{"formula": "CsNaOsO4", "sg": "I-4", "xc": "r2SCAN", "atomic volume [Å³ per atom]": 23.4}
{"formula": "RbB2NbO6", "sg": "#148", "xc": "N12", "remark": "doubtful", "electron effective mass [m0]": 1.15}
{"formula": "Pd2Cu3In3", "sg": "P-62m", "case": "on the lattice of Pd2Au3In3", "xc": "PBEsol", "remark": "without LO-TO splitting", "highest optical phonon frequency at Γ [cm⁻¹]": 162}
{"formula": "ScLaO3", "sg": "#148", "xc": "r2SCAN", "D_calc [g/cm3]": 5.360, "average distance from each atom to its closest neighbor [angstrom]": 2.149, "lattice constant a [angstrom]": 5.690, "c [angstrom]": 15.37, "⟨d⟩ from the Sc site to its 6 NNs [angstrom]": 2.142, "experiment": "ScLaO3 (perovskite, Pnma): density 5.786 g/cm³ (from unit-cell volume)"}
{"formula": "SnPdTe", "sg": "#216", "xc": "AM05", "atomic volume [Å³ per atom]": 23.9}
{"formula": "SOCl2", "sg": "#11", "case": "pressurized to 1 GPa", "xc": "rVV10", "atomic volume [Å³ per atom]": 21.8}
{"formula": "ZrSe", "sg": "#194", "xc": "r2SCAN", "c-axis resistivity–mean free path product [10⁻¹⁶ Ω m²]": 23.21}
{"formula": "Ga6NP5", "sg": "#25", "xc": "GFN1-xTB (tight binding)", "atomic volume [Å³ per atom]": 20.9}
{"formula": "Ga4V3Ta", "sg": "#8", "xc": "r2SCAN", "remark": "doubtful: the cell and its end members may not have kept one structure", "enthalpy of mixing ΔH_mix from the Cmcm end members TaGa and VGa [meV per atom]": 43.45}
{"formula": "ordered In0.4Al0.6As", "sg": "#119", "case": "pressurized to 1 GPa", "xc": "PBEsol", "atomic volume [Å³ per atom]": 24.4}
{"formula": "PtSnHfS6", "sg": "#156", "xc": "OFR2", "directionally averaged hole effective mass (harmonic mean) [m0]": 1.426}
{"formula": "MgCa5Te6", "sg": "#157", "xc": "TASK", "computed E_g [eV]": 3.28}
{"formula": "CuNa2PS4", "sg": "#121", "xc": "evGW0@r²SCAN", "computed direct band gap [eV]": 2.970}
{"formula": "ZnRu3Si2", "sg": "#123", "xc": "r²SCAN+SOC", "atomic volume [Å³ per atom]": 12.7}
{"formula": "RbMgCsF4", "sg": "I4mm", "xc": "SevenNet-l3i5 (machine-learned potential)", "remark": "without LO-TO splitting", "highest optical phonon frequency at Γ [cm⁻¹]": 414}
{"formula": "PdNiMnSe6", "sg": "#149", "xc": "HSE06", "remark": "not the ground state", "net spin moment [μB per atom]": 0.37}
{"formula": "V2NbTiN4", "sg": "#156", "xc": "HSE06", "computed E_g [eV]": 0.00}
{"formula": "WNb6", "sg": "#12", "xc": "r2SCAN", "atomic volume [Å³ per atom]": 17.7}
{"formula": "Rb3KBr3ClF4", "sg": "#38", "xc": "r2SCAN", "atomic volume [Å³ per atom]": 25.7}
{"formula": "Hg7S3Te4", "sg": "Imm2", "xc": "r2SCAN", "lowest zone-centre optic mode frequency (negative when imaginary) [cm⁻¹]": 12.08}
{"formula": "IrAsTe", "sg": "#29", "xc": "PBEsol", "electron effective mass [m0]": 0.65}
{"formula": "PtTe5", "sg": "#65", "case": "pressurized to 4.5 GPa", "xc": "rVV10", "computed E_g [eV]": 0.00}
{"formula": "GaNiPdBa", "sg": "#160", "xc": "HSE06", "computed E_g [eV]": 0.00}
{"formula": "GaY", "sg": "#63", "case": "same cell size and shape as YSi", "xc": "SevenNet-0 (machine-learned potential)", "remark": "without LO-TO splitting", "highest optical phonon frequency at Γ [cm⁻¹]": 228}